DFT results

[r2SCAN] L10 MnAl: volume = 13.9 Å³/atom
[r2SCAN] Ba₂Sn in Pnma, #62: magnetic moment = 0.00 μB/atom
[HSE06+D3] ScHf(CN2)2N in C2: theoretical band gap = 4.12 eV
[HSE06] BaYNiO₄ in C2/m, #12 (remark: the magnetic order is undecided): largest atomic moment = 1.58 μB, magnetisation = 0.00 T, lead of parallel spins over the best other order = -1 meV per magnetic atom
[r2SCAN] Co₂ZnB in P-6m2, #187: volume = 10.0 Å³/atom
[PBEsol+DMFT at 600 K with a fixed double counting, paramagnetic] Co₃Ni in Fm-3m, #225, double counting: fixed, bands: pbesol, kelvin: 600: paramagnet's gap by DMFT = 0.0 eV, mass enhancement by DMFT = 3.64, electronic heat capacity coefficient γ by DMFT, per formula unit = 182.7 mJ/(mol K²), paramagnet's largest lasting local moment along one axis by DMFT = 1.24 μB, largest instantaneous local moment along one axis by DMFT = 1.74 μB
[r2SCAN+rVV10] ZnAl2TaS6 in P21/c: volume = 19.7 Å³/atom
[r2SCAN] FeRu₂ in Cmcm, #63: density = 11.00 g/cm³, energy above competing phases = 51 meV/atom, cohesive energy = 5.70 eV/atom, states at Fermi level = 0.74 per eV per atom